{"formula": "hcp Al", "sg": "P63/mmc, #194", "case": "Li substitutional (Li_{Al}), 1-in-36 replacement", "xc": "GGA-PBEsol", "energy of substitution [eV]": -0.3}
{"formula": "AgTiZr", "case": "film, in (101) orientation,, thickness ≈ 10 Å", "xc": "HSE12", "electronic DOS in a window of about ±0.2 eV centered on the Fermi energy [states/eV per atom]": 0.611}